orthorhombic Ba2CuPdSn6 (Amm2, No. 38)
functional: PET-MAD-S 1.6 (machine-learned potential)
transverse speed of sound in a polycrystal: 1.813 km/s
elastic Debye temperature: 201.1 K

orthorhombic Mo2RhCo (Pmmm, No. 47)
functional: PBEsol
volume: 13 Å³ per atom

rutile iridium dioxide
functional: PBEsol
density of states within about 0.2 eV of the Fermi level: 0.475 states/eV per atom
Drude plasma energy (mean over directions): 3.936 eV
Drude plasma energy (in the basal plane): 4.240 eV
Drude plasma energy (along c): 3.244 eV
resistivity times mean free path, ρλ (mean over directions): 11.97 10⁻¹⁶ Ω m²
resistivity times mean free path, ρλ (in the basal plane): 10.73 10⁻¹⁶ Ω m²

rhombohedral AuRhSe2 (R-3m, No. 166)
functional: PET-OMAD-S (machine-learned potential)
volume: 21 Å³ per atom